(010)-oriented orthorhombic Cu₂GeS₂Se surface (space group Imm2), 11.2 Å thick layer / DFT (LDA) / average DOS within approximately ±0.2 eV of the Fermi level 0.041 states/eV per atom
trigonal MoTaCN (space group P3m1) / TPSS / average DOS within approximately ±0.4 eV of the Fermi level 0.317 states/eV per atom
Zn7SeTe6 (space group R3m), Sb substituting for Te (site 4 of 6), 1 in 18 / DFT-r2SCAN (remark: doubtful: the moment doesn't fit the electron count, so bands are partly filled on this k-mesh) / calculated maximum bandgap in the neighbourhood of the Fermi energy 0.807 eV / calculated electronic gap between occupied and empty levels 0.000 eV
(110)-oriented monoclinic Sn₃Au₃Ca surface (space group P2₁/m), 8.0 Å thick layer / rMS-RPBEl (remark: doubtful: it includes the strain energy of another functional's geometry) / surface energy 0.52 J/m^2
(101̄0)-oriented hexagonal AlTi₂ surface (space group P6̄2m), 13.0 Å thick layer / DFT (LDA) / E_vac − E_F 3.43 eV
tetragonal GaRh₂Mn (space group P4/mmm), Al-for-Ga substitution (Al_Ga), 1 out of 8 / r²SCAN+rVV10 (remark: doubtful: it includes the strain energy of another functional's geometry) / substitution energy -0.66 eV
LuH₂Br, 2D sheet / DFT-r2SCAN / electron affinity 3.01 eV
BiSbSe3 (space group Cm) / N12 (remark: doubtful: it includes the strain energy of another functional's geometry) / Bi₂Se₃–Sb₂Se₃ mixing energy (P3̄m1 endmembers as reference) -2.496 meV/atom
trigonal SnInScF₆ (space group P3) / vdW-DF-C09 / volume per atom 15.7 Å³ per atom
trigonal MnBaP₂S₈ (space group P3̄) / DFT-r2SCAN / magnetization M 0.25 Bohr magnetons per atom
LaPd6Cu6 (space group C2/m), neutral Pd vacancy (site 2 of 3), 26-atom cell / DFT-r2SCAN / average nearest-neighbor outward relaxation at the defect site -0.032 angstrom / maximum host-atom displacement 0.104 angstrom
hexagonal TiSiO₄ (space group P6₃mc) / DFT (LDA) (remark: doubtful) / directionally averaged hole effective mass (harmonic mean) 1.743 m_0